First-principles data

Within r2SCAN+DMFT at 600 K with a fixed double counting, paramagnetic, Nb6Mn6ZnGaSi4 (C2/m, #12) is found to have a gap in the paramagnetic DMFT spectral function of 0.0 eV, a maximum DMFT instantaneous local moment √⟨m_z²⟩ of 2.18 Bohr magnetons and a largest PM-state long-lived site magnetic moment along one axis calculated with DMFT of 0.88 Bohr magnetons.
Within r2SCAN+DMFT at 600 K with a fixed double counting, paramagnetic, FePd2Ge3 (Pnma, #62) (double counting: fixed, bands: r2scan, kelvin: 600) is found to have a gap in the paramagnetic DMFT spectral function of 0.0 eV, a largest PM-state long-lived site magnetic moment along one axis calculated with DMFT of 0.87 Bohr magnetons and a maximum DMFT instantaneous local moment √⟨m_z²⟩ of 1.86 Bohr magnetons.
Within r2SCAN+DMFT at 600 K with a fixed double counting, paramagnetic, YMnB2 (Pnma, #62) (double counting: fixed, bands: r2scan, kelvin: 600) is found to have a gap in the paramagnetic DMFT spectral function of 0.0 eV, a largest PM-state long-lived site magnetic moment along one axis calculated with DMFT of 0.31 Bohr magnetons and a maximum DMFT instantaneous local moment √⟨m_z²⟩ of 1.97 Bohr magnetons.
Within PBEsol+DMFT at 600 K with a fixed double counting, paramagnetic, YMnFeB2 (I-4m2, #119) (double counting: fixed, bands: pbesol, kelvin: 600) is found to have a gap in the paramagnetic DMFT spectral function of 0.0 eV, a DMFT mass renormalization of 2.23, a coefficient of the T-linear electronic heat capacity per formula unit in DMFT of 39.0 mJ/(mol K²), a largest PM-state long-lived site magnetic moment along one axis calculated with DMFT of 1.23 Bohr magnetons and a maximum DMFT instantaneous local moment √⟨m_z²⟩ of 2.25 Bohr magnetons.
Ca3Lu2CrFe4C10 (Amm2, #38) (double counting: fixed, bands: r2scan, kelvin: 600) was studied in r2SCAN+DMFT at 600 K with a fixed double counting, paramagnetic, where its gap in the paramagnetic DMFT spectral function equals 0.0 eV, its largest PM-state long-lived site magnetic moment along one axis calculated with DMFT equals 0.90 Bohr magnetons and its maximum DMFT instantaneous local moment √⟨m_z²⟩ equals 2.10 Bohr magnetons.
Within PBEsol+DMFT at 600 K, paramagnetic, Z phase (CrTaN) (double counting: following, bands: pbesol, kelvin: 600) is found to have a gap in the paramagnetic DMFT spectral function of 0.0 eV, a DMFT mass renormalization of 1.17, a coefficient of the T-linear electronic heat capacity per formula unit in DMFT of 2.6 mJ/(mol K²), a long-time μ_loc (DMFT) of 0.00 Bohr magnetons and a DMFT local moment μ_loc (instantaneous) of 1.87 Bohr magnetons.
KSr7Ta2V6O24 (R-3m, #166) (double counting: following, bands: r2scan, kelvin: 600) was studied in r2SCAN+DMFT at 600 K, paramagnetic, where its gap in the paramagnetic DMFT spectral function equals 0.0 eV, its largest PM-state long-lived site magnetic moment along one axis calculated with DMFT equals 0.62 Bohr magnetons and its maximum DMFT instantaneous local moment √⟨m_z²⟩ equals 1.60 Bohr magnetons.
Within r2SCAN+DMFT at 600 K with a fixed double counting, paramagnetic, Y3FeNi (C2/m) (double counting: fixed, bands: r2scan, kelvin: 600) is found to have a gap in the paramagnetic DMFT spectral function of 0.0 eV, a largest PM-state long-lived site magnetic moment along one axis calculated with DMFT of 1.01 Bohr magnetons and a maximum DMFT instantaneous local moment √⟨m_z²⟩ of 2.02 Bohr magnetons.
Fe2Pd3Ge3 (P63/mcm) (double counting: fixed, bands: r2scan, kelvin: 600) was studied in r2SCAN+DMFT at 600 K with a fixed double counting, paramagnetic, where its gap in the paramagnetic DMFT spectral function equals 0.0 eV, its largest PM-state long-lived site magnetic moment along one axis calculated with DMFT equals 1.36 Bohr magnetons and its maximum DMFT instantaneous local moment √⟨m_z²⟩ equals 2.09 Bohr magnetons.
Within PBEsol+DMFT at 600 K with a fixed double counting, paramagnetic, Zr4Ru (I4/m, #87) is found to have a gap in the paramagnetic DMFT spectral function of 0.0 eV, a DMFT mass renormalization of 1.02, a coefficient of the T-linear electronic heat capacity per formula unit in DMFT of 15.1 mJ/(mol K²), a maximum DMFT instantaneous local moment √⟨m_z²⟩ of 1.48 Bohr magnetons and a largest PM-state long-lived site magnetic moment along one axis calculated with DMFT of 0.07 Bohr magnetons.
Within PBEsol+DMFT at 600 K with a fixed double counting, paramagnetic, TiV2Ge (P4_2/mmc, #131) (double counting: fixed, bands: pbesol, kelvin: 600) is found to have a gap in the paramagnetic DMFT spectral function of 0.0 eV, a DMFT mass renormalization of 1.41, a coefficient of the T-linear electronic heat capacity per formula unit in DMFT of 26.0 mJ/(mol K²), a largest PM-state long-lived site magnetic moment along one axis calculated with DMFT of 0.52 Bohr magnetons and a maximum DMFT instantaneous local moment √⟨m_z²⟩ of 1.97 Bohr magnetons.
NaCo2Se2 (I4/mmm, #139) (double counting: fixed, bands: pbesol, kelvin: 600) was studied in PBEsol+DMFT at 600 K with a fixed double counting, paramagnetic, where its gap in the paramagnetic DMFT spectral function equals 0.0 eV, its DMFT mass renormalization equals 1.87, its coefficient of the T-linear electronic heat capacity per formula unit in DMFT equals 41.1 mJ/(mol K²), its largest PM-state long-lived site magnetic moment along one axis calculated with DMFT equals 0.62 Bohr magnetons and its maximum DMFT instantaneous local moment √⟨m_z²⟩ equals 1.56 Bohr magnetons.
Within PBEsol+DMFT at 600 K, paramagnetic, Co2TaO6 (P-31m, #162) (double counting: following, bands: pbesol, kelvin: 600) is found to have a gap in the paramagnetic DMFT spectral function of 0.0 eV, a DMFT mass renormalization of 1.65, a coefficient of the T-linear electronic heat capacity per formula unit in DMFT of 48.3 mJ/(mol K²), a largest PM-state long-lived site magnetic moment along one axis calculated with DMFT of 0.45 Bohr magnetons and a maximum DMFT instantaneous local moment √⟨m_z²⟩ of 1.30 Bohr magnetons.
NbVMnH (C2/m, #12) (double counting: fixed, bands: pbesol, kelvin: 600) was studied in PBEsol+DMFT at 600 K with a fixed double counting, paramagnetic, where its gap in the paramagnetic DMFT spectral function equals 0.0 eV, its DMFT mass renormalization equals 1.68, its coefficient of the T-linear electronic heat capacity per formula unit in DMFT equals 22.3 mJ/(mol K²), its largest PM-state long-lived site magnetic moment along one axis calculated with DMFT equals 0.99 Bohr magnetons and its maximum DMFT instantaneous local moment √⟨m_z²⟩ equals 2.27 Bohr magnetons.
Within r2SCAN+DMFT at 600 K with a fixed double counting, paramagnetic, La2Ni17 (R-3m, #166) (double counting: fixed, bands: r2scan, kelvin: 600) is found to have a gap in the paramagnetic DMFT spectral function of 0.0 eV, a largest PM-state long-lived site magnetic moment along one axis calculated with DMFT of 0.20 Bohr magnetons and a maximum DMFT instantaneous local moment √⟨m_z²⟩ of 1.01 Bohr magnetons.
Within PBEsol+DMFT at 600 K with a fixed double counting, paramagnetic, Ca3YTiNb3O12 (Pc, #7) (double counting: fixed, bands: pbesol, kelvin: 600) is found to have a gap in the paramagnetic DMFT spectral function of 0.0 eV, a DMFT mass renormalization of 1.51, a coefficient of the T-linear electronic heat capacity per formula unit in DMFT of 34.6 mJ/(mol K²), a largest PM-state long-lived site magnetic moment along one axis calculated with DMFT of 0.42 Bohr magnetons and a maximum DMFT instantaneous local moment √⟨m_z²⟩ of 1.54 Bohr magnetons.